Calculated properties

Task: estimate the r²SCAN+D4+SOC result for a neutral Bi interstitial in Cs4Ag2PBi in Amm2 (32-atom cell, from the pure elements) (remark: doubtful: it includes the strain energy of another functional's geometry).
Answer: formation enthalpy 0.9 eV

Q: What does r2SCAN meta-GGA give for the (010) AuClTe2 surface in #8 (t_film = 6.0 Å)?
A: The surface energy is 0.4 J m-2.

Q: What does rev-vdW-DF2 give for Sb substituting for Si (site 2 of 2) in SiO2 in Cc (1 in 12) (remark: doubtful: it includes the strain energy of another functional's geometry)?
A: The substitution energy is 6.2 eV.

Task: estimate the rMS-RPBEl result for the (110) surface plane of Mg4ScRh5 intermetallic in #123 (t_film = 4.4 Å).
Answer: vacuum work function 3.8 eV

Task: estimate the HSE06 hybrid DFT result for the (001) surface of CoI2O6 in P21 (9.3 Å film).
Answer: EA 2.3 eV

Task: estimate the PBEsol+D3 result for Cu_Sn in magnesium tin selenide Mg3SnSe4 in #121 (substituted fraction x = 1/5) (remark: doubtful: it includes the strain energy of another functional's geometry).
Answer: substitution energy 0.5 eV

Task: estimate the SOGGA11 result for Ca2In4NO7 in #1 (middle pair).
Answer: net magnetic moment of the simulation cell (spin only) 2 μ_B and largest on-site spin moment 0.511 μ_B

Task: estimate the BEEF-vdW result for Na_Ba in BaCoOS in #11 (substituted fraction x = 1/8) (remark: doubtful: it includes the strain energy of another functional's geometry).
Answer: substitution energy 2.8 eV

Q: What does DFT (PBEsol) give for the cesium lithium titanium fluoride CsLiTiF6 in #149?
A: The min. optical phonon freq. at Γ (imag. as negative) is 49.00 cm⁻¹, the ε∞ (isotropic average) is 2.195, the isotropically averaged refractive index n(λ → ∞) is 1.482 and the birefringence (ne − no) is 0.003.

As measured, undoped TeO2 (α, P41212) has an optical gap of 3.75 eV.
Task: estimate the RS-DDH result for Ir_Te in paratellurite (tellurium(IV) oxide) (substituted fraction x = 1/8) (remark: doubtful).
Answer: theoretical width of the largest electronic gap close to EF 1.779 eV and theoretical energy separation between the highest filled and lowest empty states 1.779 eV

Task: estimate the DFT-LDA result for the (001) surface plane of Mg2SiO4 (dimagnesium silicate) in #70 (t_film = 13.5 Å).
Answer: E_vac − E_VBM 7.1 eV

Q: What does DFT (PBEsol) give for Bi_Te in AgLaSSrTe2 in #63 (substituted fraction x = 1/12) (remark: doubtful)?
A: The net magnetic moment of the simulation cell (spin only) is 0.221 μ_B and the largest on-site spin moment is 0.050 μ_B.

Q: What does LDA (VWN) give for a 2D form of ordered SnS0.5Se1.5 in #31 (1L nanosheet)?
A: The theoretical E_gap is 0.7 eV.

Task: estimate the r2SCAN meta-GGA result for the (10-10) BaMnP2Se8 surface in #147 (t_film = 15.8 Å).
Answer: surface energy 0.2 J m-2

Q: What does DFT (PBEsol) give for neutral V_B (site 1 of 2) in johachidolite AlB3CaO7 (48-atom supercell, elemental reference states)?
A: The formation enthalpy is 11.2 eV.

Task: estimate the DFT-LDA result for the (010) surface of MgSbSe2I in C2/m (4.0 Å film).
Answer: E_vac − E_VBM 6.1 eV

Task: estimate the DFT (PBEsol) result for Ni_Co in Co2GePt2Si in #99 (6.25% Ni doping).
Answer: near-Fermi-level density of states (DOS, window half-width ≈ 0.4 eV) 0.878 states/eV per atom, spin polarization near the Fermi level -10.36 %, net magnetic moment of the simulation cell (spin only) 1.978 μ_B and largest on-site spin moment 0.192 μ_B

Task: estimate the DFT (PBEsol) result for the (100) surface plane of titanium silicide Ti8Si in #139 (t_film = 8.6 Å).
Answer: vacuum work function 3.6 eV

Task: estimate the DFT (PBEsol) result for neutral Ti_Hf (next to 6 C) in C2Hf3N3Ti2 in #166 (40 atoms per supercell).
Answer: near-Fermi-level density of states (DOS, window half-width ≈ 0.4 eV) 0.296 states/eV per atom

Task: estimate the vdW-DF2 result for a thin film exposing the (11-20) face of lanthanum rhodium germanide LaRhGe (slab thickness of about 8 Å, indexed in the ordered cell, Ge atoms nearest the surface replaced with Pb).
Answer: vacuum work function 4.3 eV

Q: What does r²SCAN+SOC give for Hg_Ga (site 2 of 2) in AsGa2In3P4 in #8 (substituted fraction x = 1/6) (remark: doubtful: it includes the strain energy of another functional's geometry)?
A: The substitution energy is 1.7 eV.

Q: What does SOGGA give for S_P (8-fold site) in monoclinic tungsten diphosphide (substituted fraction x = 1/24)?
A: The near-Fermi-level density of states (DOS, window half-width ≈ 0.4 eV) is 0.326 states/eV per atom.

Q: What does PET-OMat-S (machine-learned potential) give for V9MoW intermetallic in #8?
A: The bulk modulus B is 184 GPa.

Task: estimate the HSE06 hybrid DFT result for Si_Ga (site 1 of 3) in Sr2PtPd3Ga4 intermetallic in #115 (substituted fraction x = 1/16).
Answer: near-Fermi-level density of states (DOS, window half-width ≈ 0.4 eV) 0.402 states/eV per atom